Simulation summary

| formula | symmetry | theory | density of states N(E) averaged over approximately E_F ± 0.4 eV [states/eV per atom] |
|---|---|---|---|
| WNb₃S₇Te | Pm | v2-sregTM | 0.581 |